According to transition-state theory on r²SCAN+rVV10, Mo(CO)6 adsorbed on a full inhibitor layer of acetylacetone (enol) (bound by Hacac + NH2* → C5H7O2* + NH3; 3.4 per nm²) on amorphous Si3N4 surface with 4.3 NH2 nm⁻² and 4.3 NH nm⁻² (1.16 nm² cell) (remark: not checked against measurements; one patch of a glass that a learned potential made; the slab has a lower form; with estimated vibrations) has an Arrhenius activation energy for molecular desorption (250 °C) of 0.40 eV, a log10 A (s⁻¹), molecular desorption, 250 °C of 16.4, a log10(k_des/s⁻¹) for molecular desorption at 150 °C of 11.6 and a log10(k_des/s⁻¹) for molecular desorption at 250 °C of 12.6.
According to transition-state theory on optB88-vdW//r²SCAN+rVV10, (tert-butylimido)tris(dimethylamido)tantalum adsorbed on bare Ru(0001) (1.01 nm² cell) (remark: not checked against measurements; crowded by its periodic images) has an Arrhenius activation energy for molecular desorption (250 °C) of 3.34 eV, a log10(k_des/s⁻¹) for molecular desorption at 150 °C of -16.1, a log10(k_des/s⁻¹) for molecular desorption at 250 °C of -8.5, a log10(k_des/s⁻¹) for molecular desorption at 350 °C of -3.4 and a log10(k_des/s⁻¹) for molecular desorption at 450 °C of 0.3.
At the transition-state theory on rev-vdW-DF2//r²SCAN+rVV10 level, bis(ethylbenzene)molybdenum adsorbed on amorphous TiO2 with 4.1 OH per nm² (1.46 nm² cell) (remark: not checked against measurements; an electron probably moves on adsorption; one patch of a glass that a learned potential made; the adsorbed molecule is an ion) shows an Arrhenius activation energy for molecular desorption (250 °C) of 1.28 eV, a log10(k_des/s⁻¹) for molecular desorption at 150 °C of 3.2, a log10(k_des/s⁻¹) for molecular desorption at 250 °C of 6.1, a log10(k_des/s⁻¹) for molecular desorption at 350 °C of 8.1 and a log10(k_des/s⁻¹) for molecular desorption at 450 °C of 9.5.
According to transition-state theory on optB88-vdW//r²SCAN+rVV10, tetraisopropoxohafnium adsorbed on a full inhibitor layer of acetic acid (bound by AcOH + OH* → C2H3O2* + H2O; 3.4 per nm²), less one molecule per cell, on OH-terminated amorphous SiO2 (4.1 OH nm⁻²) (1.45 nm² cell) (remark: not checked against measurements; one patch of a glass that a learned potential made; the slab has a lower form; with estimated vibrations) has an Arrhenius activation energy for molecular desorption (250 °C) of 1.96 eV, a log10(k_des/s⁻¹) for molecular desorption at 150 °C of -1.7, a log10(k_des/s⁻¹) for molecular desorption at 250 °C of 2.8 and a log10(k_des/s⁻¹) for molecular desorption at 350 °C of 5.8.
At the transition-state theory on r²SCAN+rVV10 level, bis(cyclopentadienyl)dimethylhafnium adsorbed on a full inhibitor layer of trimethoxy(propyl)silane (bound by Si(nPr)(OMe)3 → SiC5H13O2* + CH2O* + ½ H2; 2.0 per nm²), less one molecule per cell, on bare W(110) (1.48 nm² cell) (remark: not checked against measurements; the reference layer relaxed to a lower form; with estimated vibrations) shows an Arrhenius activation energy for molecular desorption (250 °C) of 2.05 eV, a log10 A (s⁻¹), molecular desorption, 250 °C of 20.9, a log10(k_des/s⁻¹) for molecular desorption at 150 °C of -3.6, a log10(k_des/s⁻¹) for molecular desorption at 250 °C of 1.1 and a log10(k_des/s⁻¹) for molecular desorption at 350 °C of 4.3.
At the transition-state theory on r²SCAN+rVV10 level, iodoethane adsorbed on Cu (111), bare (0.88 nm² cell) shows an Arrhenius activation energy for molecular desorption (250 °C) of 0.78 eV, a log10 A (s⁻¹), molecular desorption, 250 °C of 16.0, a log10(k_des/s⁻¹) for molecular desorption at 150 °C of 6.7, a log10(k_des/s⁻¹) for molecular desorption at 250 °C of 8.5, a log10(k_des/s⁻¹) for molecular desorption at 350 °C of 9.7 and a log10(k_des/s⁻¹) for molecular desorption at 450 °C of 10.5.
At the transition-state theory on rev-vdW-DF2//r²SCAN+rVV10 level, tricarbonyl(trimethylenemethane)ruthenium adsorbed on a full inhibitor layer of N,N-dimethylaniline (bound by PhNMe2 → C8H10N* + ½ H2; 2.2 per nm²), less one molecule per cell, on bare TiN(100) (1.78 nm² cell) (remark: not checked against measurements; its electronic state is in doubt; with estimated vibrations) shows an Arrhenius activation energy for molecular desorption (250 °C) of 0.82 eV, a log10(k_des/s⁻¹) for molecular desorption at 150 °C of 9.6, a log10(k_des/s⁻¹) for molecular desorption at 250 °C of 11.5 and a log10(k_des/s⁻¹) for molecular desorption at 350 °C of 12.7.
At the transition-state theory on optB88-vdW//r²SCAN+rVV10 level, CF3COOH adsorbed on bare Mo(110) (1.12 nm² cell) (remark: not checked against measurements) shows an Arrhenius activation energy for molecular desorption (250 °C) of 2.13 eV, a log10(k_des/s⁻¹) for molecular desorption at 150 °C of -6.9, a log10(k_des/s⁻¹) for molecular desorption at 250 °C of -2.0, a log10(k_des/s⁻¹) for molecular desorption at 350 °C of 1.3 and a log10(k_des/s⁻¹) for molecular desorption at 450 °C of 3.6.
At the transition-state theory on optB88-vdW//r²SCAN+rVV10 level, tetrakis(dimethylamido)hafnium adsorbed on a full inhibitor layer of acetylacetone (enol) (bound by Hacac + OH* → C5H7O2* + H2O; 3.6 per nm²), less one molecule per cell, on OH-terminated amorphous Al2O3 (7.2 OH nm⁻²) (1.11 nm² cell) (remark: not checked against measurements; one patch of a glass that a learned potential made; the slab has a lower form; with estimated vibrations) shows an Arrhenius activation energy for molecular desorption (250 °C) of 0.96 eV, a log10(k_des/s⁻¹) for molecular desorption at 150 °C of 7.6, a log10(k_des/s⁻¹) for molecular desorption at 250 °C of 9.9 and a log10(k_des/s⁻¹) for molecular desorption at 350 °C of 11.3.
According to transition-state theory on ωB97M-V//r²SCAN+rVV10, tetrakis(dimethylamido)hafnium adsorbed on a full inhibitor layer of trichloro(propyl)silane (bound by Si(nPr)Cl3 + H* → SiC3H7Cl2* + HCl; 2.5 per nm²) on OH-terminated amorphous HfO2 (6.7 OH nm⁻²) (1.19 nm² cell) (remark: not checked against measurements; one patch of a glass that a learned potential made; with estimated vibrations) has an Arrhenius activation energy for molecular desorption (250 °C) of 0.95 eV, a log10(k_des/s⁻¹) for molecular desorption at 150 °C of 7.8, a log10(k_des/s⁻¹) for molecular desorption at 250 °C of 9.9 and a log10(k_des/s⁻¹) for molecular desorption at 350 °C of 11.4.